Calculated properties

gas-phase dissociation TeMe(NHtBu) → TeMe + NHtBu; ωB97M-V//ωB97X-D3(BJ) (remark: not checked against measurements); D_0 1.99 eV
initially bare rutile TiO2(110), after replacing 7.8 O per nm² by S, simulation cell with a 1.15 nm² cross-section parallel to the surface; r2SCAN+rVV10 (remark: sensitive to the slab's thickness); vacuum level shift relative to the unmodified surface, referenced to the electrostatic potential deep in the slab 0.61 eV
ZrO₂ + 3.12 at.% Be (cation basis), orthorhombic Pbca, antipolar, with 1.56% of O sites empty to balance the dopant charge, εxx = εyy = 0% referred to the polar phase's (001) plane, this phase's own lowest-energy orientation, one SQS realization, Zr₃₁BeO₆₃; r2SCAN+rVV10 (remark: not checked against measurements); computed E_gap (counting any defect levels) 4.23 eV
an O vacancy near the interface of monoclinic ZrO2(001) on amorphous SiO2, 1.8 Å into the monoclinic ZrO2 from interface 2, at a site bonded to 3 Zr; HISS (remark: one site in one model; shallow levels aren't counted); lowest-formation-energy charge state at the VBM of monoclinic ZrO₂ 2 e; stable charge state at EF = E_CBM of monoclinic ZrO₂ -1 e
unsupported 5-cation-layer Hf₀.₅Zr₀.₅O₂ (010) slab cleaved from the monoclinic P21/c phase, plane-by-plane Hf/Zr ordering, uncovered surfaces; r2SCAN+rVV10 (remark: not checked against measurements); surface stress σs parallel to the 5.11 Å side of the cell (+ tensile, − compressive) 0.31 N/m; surface stress σs perpendicular to the 5.11 Å cell vector (negative if compressive) 4.89 N/m
alpha-aluminum oxide (space group R-3c), substitutional W on the Al site, μ_tot(q = -3) = 0 μB, μ_tot(q = -4) = 1 μB; HSE06 (remark: one charge is never the lowest (negative U); an unsure charge correction; a lower state was found; such energies were too low in their lab check); vertical photoionization energy for electron emission from charge state -4 2.55 eV; vertical photoluminescence energy for hole capture at charge -4 5.57 eV
solid C3H9BF3P (SMILES C[P+](C)(C)[B-](F)(F)F), molecular solid crystallizing in P21/m, primitive cell containing 2 formula units; rev-vdW-DF2; density 1.500 g/cc; unit cell dimension along the unique axis 9.088 Å; wavenumber of the softest optical mode at Γ 45 cm-1
Si₃N₄/Si(001) interface, Si atom (bonded to 4 Si at 2.35 to 2.38 Å; 3.8 Å from the defect's centre; 9.3 Å into the Si from the interface) at a Si vacancy (charge 0; 9.3 Å into the Si from the interface) in a stack; PBEsol ΔSCF on HSE06 geometries (remark: atoms' shifts narrowly missed their lab check; one small model of the interface; the frozen core made Si's shifts 12% too large in test molecules); Si 2p core-level shift (CLS) referenced to the same atom in the defect-free cell -0.15 eV; ΔEB^initial(Si 2p) vs. the same atom without the defect -0.08 eV; core-hole screening contribution to the Si 2p shift with respect to the same atom in the absence of the defect -0.07 eV